Simulation summary

Formula	Space group	Case	Method	Remark	Result
Ti1 Zn6(0001) slab	R-3m	20.7 Å film	r2SCAN+rVV10	-	specific surface energy 1.4 J m⁻²
selenium(001) slab	Cmcm	11.3 Å film	HSE06 hybrid DFT	doubtful	average DOS within approximately ±0.2 eV of the Fermi level 0.196 states/eV per atom
Al3 Fe2 Ni1	P4/mmm	Pb substitutional on Al (PbAl) (next to 6 Al and 8 Fe), 1 in 12	PBEsol+DMFT	-	largest lasting magnetic moment of any d shell in the paramagnetic regime 0.400 μ_B; largest instantaneous d-shell moment m_inst 1.672 μ_B
Ni1 Pd1 Tl12	I4/mmm	-	DFT (PBEsol)	-	average DOS within approximately ±0.4 eV of the Fermi level 0.495 states/eV per atom; ω_max(Γ) of the simulation cell 125.5 cm^-1
TiNb5C3	R3	neutral Ti vacancy, 36-atom cell, from the pure elements	HSE06 hybrid DFT	doubtful: it includes the strain energy of another functional's geometry	energy of formation 5.7 eV
Ba2LaAcO4I2	Amm2	-	DFT (PBEsol)	-	VRH shear modulus G 18.86 GPa; Hill-averaged Young's modulus 48.29 GPa; ω_max(Γ) of the simulation cell 545.8 cm^-1; energy of mixing ΔE_mix (reference states: BaAcO2I and BaLaO2I, both in space group I4mm) -0.731 meV atom⁻¹; νH 0.280; polycrystalline P-wave velocity 3.152 km/s
Al3 Ir1	Pnma	Ge substitutional on Al (GeAl) (site 1 of 2), 1 in 24	DFT (PBEsol)	-	average DOS within approximately ±0.4 eV of the Fermi level 0.277 states/eV per atom
Ag2 Br1 Cl1(110) slab	I-42d	10.6 Å film	DFT (PBEsol)	-	ionization potential 6.3 eV
Ba4Zn2Bi3Sb	Cm	-	r2SCAN meta-GGA	-	formation energy from the elements -0.9 eV atom⁻¹
ZrTi3Te8	R-3m	-	r2SCAN meta-GGA	-	average DOS within approximately ±0.4 eV of the Fermi level 0.419 states/eV per atom
Ag2 Hg1 Sn1 Te4	I-42m	In substitutional on Hg (InHg), 1 in 4	vdW-DF3-opt2	doubtful: it includes the strain energy of another functional's geometry	substitutional energy -0.5 eV
Cd4 S3 Te3 Zn2	P3m1	-	r2SCAN meta-GGA	-	length of lattice vector a 4.298 Å; length of lattice vector c 21.02 Å
LaRh2Zn5	Immm	(010) surface, 3.7 Å film	DFT (PBEsol)	-	electron work function 3.9 eV
Co1 Sc1 Si2 Zr1(010) slab	C2/m	7.7 Å film	DFT-LDA	-	average DOS within approximately ±0.2 eV of the Fermi level 0.903 states/eV per atom
Sr2Pd5Au5	Pmmm	Ba substituting for Sr (next to 6 Au and 12 Pd), 1 in 4	r2SCAN meta-GGA	-	substitutional energy 0.0 eV
Tl2PdHgCl6	C2/m	-	HSE06 hybrid DFT	-	formation energy from the elements -0.9 eV atom⁻¹
As7 In8 P1	Amm2	Fe substitutional on In (FeIn) (site 3 of 5), 1 in 16	HISS	-	calculated largest energy gap near the Fermi level 0.945 eV; calculated gap between the highest occupied and lowest unoccupied levels 0.945 eV; total magnetic moment per cell 5 μ_B; maximum site-projected spin moment 3.897 μ_B
Al3 Fe1 Ti2(10-10) slab	P63/mmc	8.7 Å film	EAM (force field)	-	specific surface energy 1.1 J m⁻²
Al1 Sc1 Te3	R-3	-	MS2	doubtful: it includes the strain energy of another functional's geometry	formation energy from the elements -0.8 eV atom⁻¹
HfCo6Ge4Si2	P312	Zn substituting for Ge (site 1 of 3), 1 in 12	PET-OMAD-S (machine-learned potential)	-	substitutional energy 0.6 eV
Ca2 Ir1 Mg3	P63/mmc	La substitutional on Ca (LaCa), 1 in 12	SG4	-	substitutional energy -0.2 eV
Mo3 Nb1 Ti2	C2	Fe substitutional on Mo (FeMo) (next to 6 Mo, 4 Nb and 4 Ti), 1 in 12	r2SCAN+rVV10	-	substitutional energy 0.8 eV
Ag1 La3 Mg2	P4/mmm	-	r2SCAN+SOC	-	average DOS within approximately ±0.4 eV of the Fermi level 0.988 states/eV per atom
Ca2Au3Ga4Al	C222	Ge substituting for Ga (site 2 of 3), 1 in 12	r2SCAN meta-GGA	-	average DOS within approximately ±0.4 eV of the Fermi level 0.374 states/eV per atom